Calculations on the reaction O-H* + WF6 → O-WF5* + HF (first ligand exchange) on α-quartz SiO2(10-10) hydroxylated with 7.6 vicinal silanols per square nanometre (1.31 nm² surface cell) with HSE06-D3(BJ)//r2SCAN+rVV10 (remark: not checked against measurements) yield an adsorption energy before reaction (negative if bound) of -0.36 eV, a reaction energy ΔE, separated reactants → separated products of 0.03 eV, a reaction energy to the adsorbed product state, referenced to the separated reactants, before desorption of 0.17 eV and a product desorption energy of -0.14 eV.